Computed values

| Compound | Space group | Case | Functional | Remark | Result |
|---|---|---|---|---|---|
| Ca-Ti co-doped wurtzite Al₀.₆₇Sc₀.₃₃N with 8.33% Ca and 8.33% Ti on the cation sites | - | zero stress, one Al₂₄Sc₁₆Ti₄Ca₄N₄₈ special quasirandom structure (SQS) | r²SCAN+rVV10 | - | theoretical density 3.412 g/cm3; effective frequency of polar phonons polarised perpendicular to c 578 cm^-1; effective polar optical phonon frequency parallel to the c axis 446 cm^-1 |
| diamond cubic silicon | - | Caᵢ defect, charge q = 0, electron spin 1, symmetry ≈ C_3v | PBEsol on HSE06 geometries | probably depends on the cell's size | total spin population on the Ca atoms 0.10 electrons; total spin population on the Si atoms 1.90 electrons |
| monoclinic Al₇BN₈ | Cm, no. 8 | Pt_B defect, chemically ordered alloy | DD-RSH-CAM | - | nearest-neighbour Pt–N distance, charge state -3 2.15 Å; off-centre displacement of the Pt atom at charge -3 0.58 Å |
| zinc-blende GaP | F-43m | Ti on Ga's site, charge 0, spin 1/2, about D2 symmetry, nucleus: P with 3 Ga at 2.35 to 2.37 Å and 1 Ti at 2.42 Å, 2.42 Å from the atom with the most spin, mean of 4 alike | r²SCAN on HSE06 geometries | - | site spin magnetisation (Voronoi-cell integration) -0.001 electrons |